r²SCAN predicts that La4Al2S [C2/m] has a mean Bader basin volume (La) of 29.1 Å³, a mean Bader basin volume (Al) of 35.5 Å³ and a mean Bader basin volume (S) of 27.4 Å³. r²SCAN gives YAu2Zn [Pnma] a nearest neighbours (Au–Zn) of 2.59 Å and a nearest neighbours (Y–Au) of 2.97 Å.